- HfZrO4 in Pc, N on O's site next to Si on Hf's site, polar orthorhombic phase, Hf and Zr in alternate (001) planes, charge 0, spin 1/2, on the O site with 2 Hf and 1 Zr at a mean 2.11 Å, about C1 symmetry, nucleus: O with 2 Zr at 2.11 to 2.34 Å and 2 Hf at 2.15 to 2.22 Å, 2.9 Å from the atom with the most spin: HSE06 hybrid DFT (remark: this charge is never the stable one) principal ¹⁷O hyperfine value (smallest in size) -3.62 MHz, principal ¹⁷O hyperfine value (middle in size) -3.67 MHz, principal ¹⁷O hyperfine value (largest in size) -12.3 MHz, core-polarization part of the isotropic ¹⁷O hyperfine coupling 2.08 MHz
- cubic yttrium oxide in #206, Ca–Hf defect pair (Ca$_\text{Y}$–Hf$_\text{Y}$), charge +1, spin 1/2, on the Y site with 6 O at a mean 2.28 Å and the Y site with 6 O at a mean 2.28 Å, about C1 symmetry, nucleus: O with 4 Y at 2.25 to 2.33 Å, 2.85 Å from the atom with the most spin: HSE06 hybrid DFT principal ¹⁷O hyperfine value (smallest in size) 3.11 MHz, principal ¹⁷O hyperfine value (middle in size) 3.19 MHz, principal ¹⁷O hyperfine value (largest in size) -27.2 MHz, core-polarization part of the isotropic ¹⁷O hyperfine coupling 8.60 MHz
- rutile tin dioxide, Al–In defect pair (Al$_\text{Sn}$–In$_\text{Sn}$), charge -1, spin 1/2, about Cs symmetry, nucleus: O with 1 Al at 2.06 Å, 1 Sn at 2.18 Å and 1 In at 2.31 Å, with the most spin: HSE06 hybrid DFT principal ¹⁷O hyperfine value (smallest in size) 78.3 MHz, principal ¹⁷O hyperfine value (middle in size) 80.2 MHz, principal ¹⁷O hyperfine value (largest in size) -314 MHz, core-polarization part of the isotropic ¹⁷O hyperfine coupling 113 MHz
- monoclinic hafnium oxide, Si–Zr defect pair (Si$_\text{Hf}$–Zr$_\text{Hf}$), charge -1, spin 1/2, about C1 symmetry, nucleus: O with 1 Si at 1.70 Å, 1 Hf at 2.12 Å and 1 Zr at 2.14 Å, 1.7 Å from the atom with the most spin: HSE06 hybrid DFT principal ¹⁷O hyperfine value (smallest in size) -23.7 MHz, principal ¹⁷O hyperfine value (middle in size) -24.3 MHz, principal ¹⁷O hyperfine value (largest in size) -47.1 MHz, core-polarization part of the isotropic ¹⁷O hyperfine coupling 5.54 MHz